Ta2Ca4O9 (space group #165)
functional: HSE06
volume: 13.5 A^3/atom

Fe2Ni3 (space group Cmmm)
functional: r2SCAN
volumetric mass density: 8.66 g/cc
formation energy with respect to competing phases: 2 meV atom⁻¹
crystal binding energy relative to isolated atoms: 4.77 eV atom⁻¹
density of states at the Fermi level: 0.54 per eV per atom

MnP-type IrSi (space group #62), dilute limit of Ga doping
functional: r2SCAN
E_sol(Ga_Ir): 0.55 eV
enthalpy of solution of Ga substituting for Ir at the solubility limit: 0.88 eV
Ga_Ir defect relaxation volume ΔV_rel: 3.7 Å3
Ga–vacancy binding energy for Ga on the Ir site: -0.34 eV

Pt12CrTi3 (space group #123)
functional: r2SCAN
volume: 15.0 A^3/atom

CoGe53 (space group #216)
functional: r2SCAN
ΔE_f: 0.03 eV atom⁻¹

Y5P4S (space group #87)
functional: r²SCAN+rVV10
K_0: 95 GPa

W2Nb3Ta8 (11-3) (space group #2)
functional: r2SCAN
specific surface energy: 2.62 J/m2

CsCl-type CuSc (110)
functional: r2SCAN
remark: on (110), with the saddle 0.34 eV below the gas
r²SCAN barrier height E_b for dissociative chemisorption of gaseous NH3: 0.00 eV

In4Ru2Gd3 (space group #174)
functional: r2SCAN
remark: the magnetic order is undecided
magnetization M: 2.50 Bohr magnetons per atom

ScBiSe3 (space group #160)
functional: rev-vdW-DF2
ΔE_f: -1.03 eV atom⁻¹

ZnLiNaTe2 (space group #156)
functional: r²SCAN+rVV10
K_0: 30 GPa

Ga2TiO5 (space group Cmcm)
functional: r2SCAN
calculated E_g^dir: 3.48 eV

Ba3CeRu2O9 (space group P63/mmc)
functional: r2SCAN
ΔE_f: -2.52 eV atom⁻¹

NiNb3Si3 (space group #12)
functional: r²SCAN, harmonic
r2SCAN wavenumber of the lowest Γ-point optical phonon (negative when imaginary): 102 cm^-1
highest q = 0 phonon frequency from the analytic part of the r2SCAN dynamical matrix: 481 cm^-1
minimum r2SCAN phonon frequency at cell-doubling zone-boundary points (negative if imaginary): 50 cm^-1
wavenumber of the largest imaginary mode at the r²SCAN level (written as negative, 0 if absent): 0 cm^-1
maximum phonon frequency (r2SCAN): 484 cm^-1
mean phonon wavenumber at the r²SCAN level: 262 cm^-1

AlFe2Dy (space group #164)
functional: r2SCAN
rigidity modulus: 58 GPa
Young's modulus (Y): 145 GPa

Ag2GeS3 (310) (space group #36), slab: large
functional: the study of adsorption in HSE06 (starting from r²SCAN+rVV10's structures)
H adsorption energy (HSE06): 0.63 eV

PtCaO3 (space group #63)
functional: r2SCAN
calculated band gap E_g: 1.66 eV

FeMo7P16O56 (space group #2)
functional: r²SCAN+U
remark: the magnetic order is undecided
maximum local moment m_max: 4.13 Bohr magnetons
spontaneous magnetization: 0.09 T
lowest energy among non-FM spin configurations, referenced to FM: -1 meV per magnetic atom

Cu2MoO4 (space group P-1)
functional: r2SCAN
rigidity modulus: 24 GPa
Young's modulus (Y): 64 GPa

Zr3CBi (space group Cmcm), (130) surface
functional: r2SCAN
specific surface energy: 1.27 J/m2

Sc3AsTe2 (01-12) (space group #166)
functional: r2SCAN
remark: on (01−12), N next to Sc, H to As and Sc
r²SCAN barrier height E_b for dissociative chemisorption of gaseous NH3: 0.25 eV
E_a(NH3* dissociation, r2SCAN): 1.41 eV
NH3 dissociation TS energy (r2SCAN): 0.254 eV

Al2CdO4 (space group #160), spin-paired calculation
functional: r2SCAN
volume: 10.8 A^3/atom

Al5Cu6 (space group #65)
functional: r2SCAN
K_0: 124 GPa

Ni2Zr4N (space group #227)
functional: PBEsol
calculated band gap E_g: 0.00 eV